| Formula | Symmetry | System | Theory | Remark | Result |
|---|---|---|---|---|---|
| intermetallic Hf₃IrPdIn₃ | P6̄ | -2% biaxial strain in the (11-20) plane | BEEF-vdW | - | density of states within about 0.2 eV of the Fermi level 0.446 states/eV per atom |
| intermetallic Fe₂Co₃PtNi₂ | Cmmm | - | DFT (LDA) | - | formation energy -0.04 eV per atom |
| Mo₃S₂Se₄ | Cm | +2.25% biaxial strain in the (001) plane | rev-vdW-DF2 | - | calculated band gap 0.88 eV |
| intermetallic Ta₂Pb | I4/mmm | - | hybrid DFT (HSE06) | - | bulk modulus 165 GPa |
| La₄AsSe₃ | R3̄m | - | DFT (PBEsol) | doubtful: the k-mesh, or the interpolation on it, may be too coarse | density of states within about 0.2 eV of the Fermi level 0.462 states/eV per atom |
| intermetallic Ti₃Mo | I4/mmm | - | DFT (r2SCAN) | - | formation energy 0.06 eV per atom |
| gold palladium germanide (Au₄Pd₄Ge) | I4/mmm | - | MACE-MPA-0 (machine-learned potential) | without LO-TO splitting | highest zone-center phonon frequency 162 cm⁻¹ |
| Zr3Ga | Pm-3m | - | revTPSS | - | density of states within about 0.2 eV of the Fermi level 0.700 states/eV per atom; mean Fermi velocity 3.666 10⁵ m/s |
| Cd₆STeSe₄ | C2/m | - | DFT (r2SCAN) | - | calculated band gap 0.00 eV |
| InAl₅As₃P₃ | P3m1 | -2.25% uniaxial strain along [11-20] | hybrid DFT (HSE06) | - | volume 22.2 Å³ per atom |
| intermetallic PtPd₂Zn₆ | C2/m | -2.25% biaxial strain in the (001) plane | BEEF-vdW | - | density of states within about 0.2 eV of the Fermi level 0.263 states/eV per atom |
| Mn2FeCoC4 | I-4 | -2.4% uniaxial strain along [001] | DFT (PBEsol) | - | density of states within about 0.2 eV of the Fermi level 0.446 states/eV per atom; spin polarisation near the Fermi level -87.65 %; largest spin moment on one atom 0.638 μB; energy relative to the unstrained cell 2.999 meV/atom; uniaxial stress, positive in tension -3.946 GPa |
| Ga₆Te₂Se₃S | P3m1 | - | SevenNet-0+D3(BJ) (machine-learned potential) | - | elastic constant C44 8.14 GPa; Poisson's ratio (Hill average) 0.288 |
| cobalt gallium germanide (Co₂Ga₂Ge) | P3̄m1 | - | PET-OMat-S (machine-learned potential) | - | lowest optical phonon at the zone centre (negative if imaginary) 134.3 cm⁻¹ |
| C14 TiCr₂ | - | at 3 GPa | hybrid DFT (HSE06) | - | calculated band gap 0.00 eV |
| B2 TaMo | - | - | DFT (PBEsol) | - | density 14.10 g/cm³; mean distance to the nearest neighbour 2.767 Å; lattice constant a 3.195 Å; mean distance from the Ta site to its 8 nearest neighbours 2.767 Å |
| W3GaC2 | P63/mmc | - | hybrid DFT (HSE06) | without LO-TO splitting | highest zone-center phonon frequency 676 cm⁻¹ |
| strontium manganese nitride (Sr₃MnN₃) | Cmcm | - | DFT (LDA) | doubtful: it includes the strain energy of another functional's geometry | formation energy -1.21 eV per atom |
| hafnium tantalum vanadium carbide (HfTa₂VC₃) | R3m | +1% biaxial strain in the (0001) plane | BEEF-vdW | - | volume 12.4 Å³ per atom |
| Sc8AsP5Se2 | Immm | on the lattice of Sc8AsP5S2 | DFT (r2SCAN) | - | calculated band gap 0.00 eV |
| intermetallic FeCo₂Pd | P4/mmm | - | DFT (PBEsol) | - | lowest optical phonon at the zone centre (negative if imaginary) 139.1 cm⁻¹ |
| intermetallic Fe₂Ga₃ | P3̄m1 | - | DFT (LDA) | - | formation energy -0.19 eV per atom |
| Ag₂YGaGeO₆ | C2 | at 1.5 GPa | DFT (r2SCAN) | - | volume 13.9 Å³ per atom |
| CS₂ | Pnma | at 1.5 GPa | r2SCAN+D3(BJ)-ATM | - | volume 22.7 Å³ per atom |